DFT results

tetragonal VAgGa2 (space group P4/mmm) | PBEsol | ρ_0λ within the basal plane 14.59 10⁻¹⁶ Ω m² | bulk resistivity × MFP, c direction 17.26 10⁻¹⁶ Ω m² | ν_VRH 0.343 | polycrystalline longitudinal sound velocity 4.742 km/s | polycrystalline transverse sound velocity 2.317 km/s | Debye characteristic temperature from elastic data 315.6 K